Computed values

Formula, Symmetry, Theory, Reflectivity for light of wavelength 450 nm [%], Reflectivity for light of wavelength 550 nm [%], Reflectivity for light of wavelength 633 nm [%], Reflectivity for light of wavelength 650 nm [%]
K1 Sn2, "P63/mmc, no. 194", r²SCAN, 64, 66, 68, 70